| Compound | Symmetry | Functional | Result |
|---|---|---|---|
| orthorhombic W3NbCN3 | Pmm2 | r2SCAN+SOC | energy of formation -0.51 eV/atom |
| rhombohedral PtTa4 | R-3m | DFT-PBEsol | volume 17.0 Å³/atom |